Computed values

Compound & Space group & Case & Method & Remark & Result \\
\hline
ordered Sc0.125In0.75Al0.125N & C2/m & neutral In vacancy (VIn) (site 2 of 3), cell size N_atoms = 32 & r2SCAN & - & average nearest-neighbor outward relaxation at the defect site 0.123 Å; maximum atomic displacement in the host lattice 0.131 Å \\
Zr6MnSn2 & P-62m & neutral Zr vacancy (VZr) (14-fold site), cell size N_atoms = 27 & r2SCAN & doubtful: the result may have an error that comes from the set-up or the analysis & average nearest-neighbor outward relaxation at the defect site -0.205 Å \\
SnGe6Se3Te4 & Cm & neutral Ge vacancy (VGe) (site 4 of 6), cell size N_atoms = 42 & rVV10 & - & average nearest-neighbor outward relaxation at the defect site 0.231 Å; maximum atomic displacement in the host lattice 0.279 Å \\
Pb3SeTe2 & P-1 & neutral Pb vacancy (next to 3 Se and 3 Te), 24-atom cell & PBEsol & - & average nearest-neighbor outward relaxation at the defect site 0.001 Å; maximum atomic displacement in the host lattice 0.205 Å \\
ordered PbSe0.8Te0.2 & I4/mmm & neutral Pb vacancy (VPb) (next to 2 Se and 4 Te), cell size N_atoms = 30 & r2SCAN & - & average nearest-neighbor outward relaxation at the defect site 0.050 Å; maximum atomic displacement in the host lattice 0.881 Å \\
ordered In0.4Ga0.6As0.8Sb0.2 & Cm & neutral Ga vacancy (VGa) (next to 2 As and 2 Sb), cell size N_atoms = 30 & r2SCAN & - & average nearest-neighbor outward relaxation at the defect site -0.269 Å; maximum atomic displacement in the host lattice 0.343 Å \\
TaMo4Si3 & C2/c & neutral Si vacancy (VSi) (next to 8 Mo and 2 Si), cell size N_atoms = 32 & r2SCAN & - & average nearest-neighbor outward relaxation at the defect site -0.026 Å; maximum atomic displacement in the host lattice 0.089 Å \\
InGa3Sb4 & Pmm2 & neutral In-on-Ga antisite (site 1 of 2), 32-atom cell & r2SCAN & - & average nearest-neighbor outward relaxation at the defect site 0.129 Å; maximum atomic displacement in the host lattice 0.132 Å \\
Mn2Fe4PdNi5 & P2/m & neutral Ni vacancy (VNi) (next to 6 Fe, 2 Mn, 3 Ni and 1 Pd), cell size N_atoms = 24 & PBEsol & - & average nearest-neighbor outward relaxation at the defect site -0.014 Å; maximum atomic displacement in the host lattice 0.030 Å \\
ordered Hf0.5Ti0.5Rh3 & P4/mmm & neutral Ti-on-Hf antisite defect (TiHf), cell size N_atoms = 32 & r2SCAN & - & average nearest-neighbor outward relaxation at the defect site -0.040 Å; maximum atomic displacement in the host lattice 0.042 Å \\
MgAu14Al & P4/mmm & neutral Au vacancy (VAu) (site 5 of 5), cell size N_atoms = 32 & r2SCAN & - & average nearest-neighbor outward relaxation at the defect site -0.063 Å; maximum atomic displacement in the host lattice 0.186 Å \\
Pt5Ni3Si8 & Pm & neutral Si vacancy (VSi) (site 6 of 8), cell size N_atoms = 32 & r2SCAN & - & average nearest-neighbor outward relaxation at the defect site -0.013 Å; maximum atomic displacement in the host lattice 0.102 Å \\
MgTi2FeIr2Ga2 & P-4m2 & neutral Ti-on-Ir antisite defect (TiIr) (8-fold site), cell size N_atoms = 32 & r2SCAN & - & average nearest-neighbor outward relaxation at the defect site 0.018 Å; maximum atomic displacement in the host lattice 0.049 Å \\
Mg3MoN4 & C2/m & neutral Mg vacancy (VMg) (site 2 of 2), cell size N_atoms = 48 & r2SCAN & - & average nearest-neighbor outward relaxation at the defect site 0.100 Å; maximum atomic displacement in the host lattice 0.172 Å \\
Y3Rh4In7 & P-1 & neutral Rh-on-In antisite defect (RhIn) (site 2 of 4), cell size N_atoms = 28 & r2SCAN & - & average nearest-neighbor outward relaxation at the defect site -0.049 Å; maximum atomic displacement in the host lattice 0.256 Å \\
ZrOsAs & P31m & neutral Zr-on-Os antisite defect (ZrOs), cell size N_atoms = 27 & r2SCAN & - & average nearest-neighbor outward relaxation at the defect site 0.055 Å; maximum atomic displacement in the host lattice 0.372 Å \\
ordered Mg0.5Zn0.5Al2O4 & R3m & neutral Mg vacancy (VMg), cell size N_atoms = 56 & r2SCAN & - & average nearest-neighbor outward relaxation at the defect site 0.037 Å; maximum atomic displacement in the host lattice 0.067 Å \\
Zr2RuPd & P4/mmm & neutral Zr-on-Pd antisite defect (ZrPd), cell size N_atoms = 32 & r2SCAN & - & average nearest-neighbor outward relaxation at the defect site 0.028 Å; maximum atomic displacement in the host lattice 0.043 Å \\
KNa2BiBr6 & R3 & neutral Na vacancy (VNa) (site 2 of 2), cell size N_atoms = 30 & r2SCAN & - & average nearest-neighbor outward relaxation at the defect site 0.071 Å; maximum atomic displacement in the host lattice 0.132 Å \\
Ti5TaSb2 & P-4m2 & neutral Ta-on-Sb antisite, 32-atom cell & r2SCAN & - & average nearest-neighbor outward relaxation at the defect site -0.063 Å; maximum atomic displacement in the host lattice 0.101 Å \\
CsPd2F5 & C2/c & neutral F vacancy (VF) (site 2 of 2), cell size N_atoms = 32 & r2SCAN & - & average nearest-neighbor outward relaxation at the defect site -0.450 Å; maximum atomic displacement in the host lattice 1.220 Å \\
TaW2Mo & Pmmm & neutral W vacancy (next to 4 Mo and 4 W), 32-atom cell & r2SCAN & - & average nearest-neighbor outward relaxation at the defect site -0.024 Å; maximum atomic displacement in the host lattice 0.026 Å \\
HgBiAs & P3m1 & neutral Hg vacancy, 27-atom cell & r2SCAN & - & average nearest-neighbor outward relaxation at the defect site 0.029 Å; maximum atomic displacement in the host lattice 0.096 Å \\
Ge5Si4C & Cm & neutral Si vacancy (VSi) (site 3 of 4), cell size N_atoms = 30 & r2SCAN & - & average nearest-neighbor outward relaxation at the defect site 0.448 Å; maximum atomic displacement in the host lattice 0.777 Å \\
TaNi9Sb2 & P4/mmm & neutral Ni vacancy (VNi) (site 1 of 4), cell size N_atoms = 48 & r2SCAN & - & average nearest-neighbor outward relaxation at the defect site -0.018 Å; maximum atomic displacement in the host lattice 0.064 Å \\
TiMoGe4 & C2/m & neutral Ge vacancy (VGe) (next to 5 Ge, 3 Mo and 2 Ti), cell size N_atoms = 36 & r2SCAN & - & average nearest-neighbor outward relaxation at the defect site -0.047 Å; maximum atomic displacement in the host lattice 0.282 Å \\
Ag2InNiF8 & P2/m & neutral Ag vacancy (VAg), cell size N_atoms = 24 & rVV10 & - & average nearest-neighbor outward relaxation at the defect site 0.047 Å; maximum atomic displacement in the host lattice 0.188 Å \\
MoSeTe & P-3m1 & neutral Te vacancy (VTe) (site 2 of 2), cell size N_atoms = 36 & r²SCAN+rVV10 & - & average nearest-neighbor outward relaxation at the defect site 0.080 Å; maximum atomic displacement in the host lattice 0.167 Å \\
ordered W0.5Mo0.5S1.5Te0.5 & R3m & neutral S-on-Mo antisite defect (SMo), cell size N_atoms = 24 & r²SCAN+rVV10 & - & average nearest-neighbor outward relaxation at the defect site 0.089 Å; maximum atomic displacement in the host lattice 0.117 Å \\
Ba2ZnAl7 & P-4m2 & neutral Al vacancy (VAl) (site 1 of 5), cell size N_atoms = 40 & r2SCAN & - & average nearest-neighbor outward relaxation at the defect site -0.091 Å; maximum atomic displacement in the host lattice 0.126 Å \\
Mg2Ni3B & R-3m & neutral Mg vacancy (VMg), cell size N_atoms = 24 & r2SCAN & - & average nearest-neighbor outward relaxation at the defect site -0.012 Å; maximum atomic displacement in the host lattice 0.362 Å \\
TiMoCN & P3 & neutral C vacancy, 36-atom cell & r2SCAN & - & average nearest-neighbor outward relaxation at the defect site -0.014 Å; maximum atomic displacement in the host lattice 0.263 Å \\